trigonal Ru-Co compound Ru$_{2}$Co$_{3}$ in P3m1, #156, point defect $\mathrm{Ni_{Ru}}$ (site 4 of 4), 25% Ni doping / r²SCAN / a-axis length 2.582 Å / cell length c 20.28 Å / mean dopant–neighbour distance over the 12 closest atoms 2.573 Å / change in cell volume per atom -2.755 %